formula  space group  system  functional  elastic strain energy [meV/atom]  direction-averaged in-plane stress σip (positive for tension) [GPa]
La4S2TeSeH4  C2/m, monoclinic  biaxial ε∥ = -0.75%, (010) plane  SevenNet-0 (machine-learned potential)  0.883  -0.962